Crystal, Space group, System, Functional, Remark, Quadrupole coupling eQVzz/h of ⁵¹V [MHz]
4H-carborundum, No. 186, "vanadium-for-silicon substitution, 4H polytype, charge 0, spin 1/2, on the quasi-cubic site of Si, about Cs symmetry, nucleus: V with 4 C at 1.95 to 1.99 Å, part of the defect and with the most spin", DD-PBE0 on HSE06 geometries, not checked against measurements, -7.07
c-boron nitride, -, "vanadium-for-boron substitution, charge +1, spin 1/2, about D2d symmetry, nucleus: V with 4 N at 1.79 Å, part of the defect and with the most spin", PBEsol on HSE06 geometries, not checked against measurements; not a gapped ground state in this method, -4.37